Simulation summary

RuAg₃Cl₆ (space group R3, no. 146) | r2SCAN+rVV10 | maximum local moment m<sub>max</sub> 0.69 Bohr magnetons | magnetisation μ<sub>0M</sub> 0.00 T | energy of the lowest non-ferromagnetic order relative to the ferromagnetic state -3 meV per magnetic atom
ZnMn<sub>2</sub>SiS<sub>5</sub> (space group #35) | r2SCAN+rVV10 | maximum local moment m<sub>max</sub> 4.10 Bohr magnetons | magnetisation μ<sub>0M</sub> 0.00 T | energy of the lowest non-ferromagnetic order relative to the ferromagnetic state -125 meV per magnetic atom
YCu<sub>3</sub>O<sub>3</sub> (space group #129) | r2SCAN meta-GGA | maximum local moment m<sub>max</sub> 0.40 Bohr magnetons | magnetisation μ<sub>0M</sub> 0.00 T | abs(P(E<sub>F</sub>)) 0.00 % | energy of the lowest non-ferromagnetic order relative to the ferromagnetic state -25 meV per magnetic atom
MnGa<sub>2</sub>Si<sub>3</sub> (space group #65) | r2SCAN meta-GGA (remark: the magnetic order is undecided) | maximum local moment m<sub>max</sub> 3.26 Bohr magnetons | magnetisation μ<sub>0M</sub> 0.00 T | abs(P(E<sub>F</sub>)) 0.00 % | energy of the lowest non-ferromagnetic order relative to the ferromagnetic state -17 meV per magnetic atom
V<sub>4</sub>CrRh (space group #164) | r2SCAN meta-GGA | maximum local moment m<sub>max</sub> 2.52 Bohr magnetons | magnetisation μ<sub>0M</sub> 0.01 T | abs(P(E<sub>F</sub>)) 8 %
Ir₂BiO₇ (space group P2₁/c, no. 14) | r2SCAN+rVV10 (remark: the magnetic order is undecided) | maximum local moment m<sub>max</sub> 0.69 Bohr magnetons | magnetisation μ<sub>0M</sub> 0.00 T | abs(P(E<sub>F</sub>)) 0.00 % | energy of the lowest non-ferromagnetic order relative to the ferromagnetic state -50 meV per magnetic atom
Co<sub>4</sub>Sn<sub>5</sub> (space group #63) | r2SCAN meta-GGA (remark: the magnetic order is undecided) | maximum local moment m<sub>max</sub> 1.43 Bohr magnetons | magnetisation μ<sub>0M</sub> 0.00 T | abs(P(E<sub>F</sub>)) 0.00 % | energy of the lowest non-ferromagnetic order relative to the ferromagnetic state -19 meV per magnetic atom
NiCoScF<sub>7</sub> (space group #9) | r2SCAN+U | maximum local moment m<sub>max</sub> 2.61 Bohr magnetons | magnetisation μ<sub>0M</sub> 0.00 T | energy of the lowest non-ferromagnetic order relative to the ferromagnetic state -9 meV per magnetic atom
CrGeI<sub>4</sub> (space group #10) | r2SCAN+rVV10 (remark: the magnetic order is undecided) | maximum local moment m<sub>max</sub> 3.70 Bohr magnetons | magnetisation μ<sub>0M</sub> 0.00 T | energy of the lowest non-ferromagnetic order relative to the ferromagnetic state -1 meV per magnetic atom
LuMoO<sub>3</sub> (space group #63) | r2SCAN meta-GGA (remark: the magnetic order is undecided) | maximum local moment m<sub>max</sub> 0.19 Bohr magnetons | magnetisation μ<sub>0M</sub> 0.00 T | energy of the lowest non-ferromagnetic order relative to the ferromagnetic state -2 meV per magnetic atom
manganese bismuthide (MnBi) (space group #129) | r2SCAN+rVV10 | maximum local moment m<sub>max</sub> 4.22 Bohr magnetons | magnetisation μ<sub>0M</sub> 0.82 T | abs(P(E<sub>F</sub>)) 100 % | energy of the lowest non-ferromagnetic order relative to the ferromagnetic state 10 meV per magnetic atom; vs experimental value: MnBi (P63/mmc): saturation magnetisation 0.848 T; MnBi (low-temperature phase, NiAs type, P63/mmc): ordered moment 4 μB (for Mn, 10 K, neutron diffraction)
Ag<sub>2</sub>InSbO<sub>6</sub> (space group #62) | r2SCAN+rVV10 | maximum local moment m<sub>max</sub> 0.21 Bohr magnetons | magnetisation μ<sub>0M</sub> 0.00 T | abs(P(E<sub>F</sub>)) 0.00 %
Cu<sub>3</sub>GaO<sub>6</sub> (space group #146) | r2SCAN+rVV10 | maximum local moment m<sub>max</sub> 0.97 Bohr magnetons | magnetisation μ<sub>0M</sub> 0.25 T | energy of the lowest non-ferromagnetic order relative to the ferromagnetic state -81 meV per magnetic atom
TiTaCr (space group #5) | r2SCAN meta-GGA | maximum local moment m<sub>max</sub> 0.87 Bohr magnetons | magnetisation μ<sub>0M</sub> 0.00 T | abs(P(E<sub>F</sub>)) 0.00 %
Cu7O3 (space group Pmmm) | r2SCAN meta-GGA (remark: the magnetic order is undecided) | maximum local moment m<sub>max</sub> 0.61 Bohr magnetons | magnetisation μ<sub>0M</sub> 0.01 T | abs(P(E<sub>F</sub>)) 3 % | energy of the lowest non-ferromagnetic order relative to the ferromagnetic state -30 meV per magnetic atom
CdMn<sub>3</sub>S<sub>4</sub> (space group #215) | r2SCAN meta-GGA | maximum local moment m<sub>max</sub> 4.20 Bohr magnetons | magnetisation μ<sub>0M</sub> 0.00 T | energy of the lowest non-ferromagnetic order relative to the ferromagnetic state -130 meV per magnetic atom